First-principles data

compound & case & theory & remark & shortest Zn-O bond distance [Å] & longest Zn–O bond length [Å] & Zn–O(ads) bond length [Å] \\
\hline
hydroxylated wurtzite ZnO(0001), with 5.6 bridging OH per nm² & surface Zn atom (bonded to 3 O, and to O of the adsorbate; 1.4 Å below the adsorbate-free surface's top heavy atom) beside the adsorbed product of the step O-InEt2* + H2O → O-InEt(OH)* + C2H6 (earlier: InEt3 binds at O-H and loses Et as C2H6), coverage 0.92 per nm² & r2SCAN+rVV10 & the slab has an unscreened polarization field; the product may have lower forms & 1.93 & 1.98 & 2.00 \\